First-principles data

Calculations on tetragonal Al4LaZr5 [P4/mmm, tetragonal] with HSE06 (remark: doubtful: it includes the strain energy of another functional's geometry) yield a formation energy of -0.31 eV/atom. With PET-OMat-S (machine-learned potential), we obtain for monoclinic Ag3NbS2Te2 [C2, monoclinic] a formation energy of -0.28 eV/atom. With HSE06, we obtain for tetragonal InTi2W [P4/mmm, tetragonal] (uniaxial [110] strain of +3%, laterally clamped) (remark: without LO-TO splitting) a highest-frequency Γ mode without LO–TO splitting of 304 cm^-1. With AM05, we obtain for ZnHg3SSeTe2 [Cm] an alloy formation enthalpy from the I-42m parent compounds Hg4SSeTe2 and Zn4SSeTe2 of 3.608 meV/atom. With MACE-MPA-0 (machine-learned potential), we obtain for cubic AlCuNiTi [F-43m, cubic] a longitudinal sound velocity v_l (polycrystalline) of 6.088 km/s, a S-wave velocity of the polycrystalline material of 3.100 km/s and a Debye characteristic temperature from elastic data of 437.5 K. With HSE06+BSE, we obtain for rhombohedral Cl2CsCu [R-3m, rhombohedral] a binding energy of the first direct exciton of 2.921 eV and an E_X (lowest bright state) of 3.583 eV. Calculations on monoclinic Ca2S5W [C2, monoclinic] with PBEsol (remark: doubtful: two programs disagree under PBEsol) yield an electron effective mass of 1.53 mₑ. Calculations on orthorhombic GeSSeSn [Pmmn, orthorhombic] with PBEsol yield a lowest Γ-point phonon frequency excluding acoustic modes (imaginary reported as negative) of -60.17 cm^-1. With r2SCAN, we obtain for CoNiGeSi [Pmc21] (on the lattice of PdNiGeSi) an EPC constant λ of 0.376 and an electron MFP at 300 K of 4.620 nm. Calculations on Ba2SrZn3O6 [C2] with vdW-DF-cx yield an electron effective mass of 0.36 mₑ. Calculations on tetragonal B2NP [P-4m2, tetragonal] (pressurized to 6 GPa) with r2SCAN yield a lowest Γ-point phonon frequency excluding acoustic modes (imaginary reported as negative) of 272.6 cm^-1, a direction-averaged lattice contribution to the thermal conductivity at 300 K of 106.6 W m-1 K-1, a lattice contribution to the thermal conductivity normal to the c axis at 300 K of 116.4 W m-1 K-1, a c-axis component of the lattice thermal conductivity tensor at 300 K of 87.00 W m-1 K-1 and a lattice thermal conductivity (κ_xx + κ_yy + κ_zz)/3 at 300 K with one isotope per element of 113.6 W m-1 K-1. Calculations on 3R-GaSe with LDA (remark: doubtful: it includes the strain energy of another functional's geometry) yield a formation energy of -0.56 eV/atom. Measurements on GaSe (phase not stated) find a formation enthalpy of -38 kcal/mol, or -0.824 eV/atom (298 K). With PBEsol, we obtain for Mg2Pb2SnS5 [R3m] (at 4 GPa) an atomic volume of 20.9 Å³ per atom. Calculations on tetragonal MgNa2Se4Si [I-42m, tetragonal] with N12 yield a second-order elastic constant C13 of 13.42 GPa, a second-order elastic constant C33 of 89.85 GPa, a second-order elastic constant C44 of 12.44 GPa, a ν_H of 0.293, a longitudinal sound velocity v_l (polycrystalline) of 3.543 km/s and a S-wave velocity of the polycrystalline material of 1.918 km/s. Calculations on rhombohedral Cd2MgSe4Zn [R3m, rhombohedral] with HSE06 (remark: without LO-TO splitting) yield a highest-frequency Γ mode without LO–TO splitting of 304 cm^-1. Calculations on tetragonal ordered Mg0.2Zn0.8Te [I-4m2, tetragonal] with LDA yield a formation energy of -0.47 eV/atom.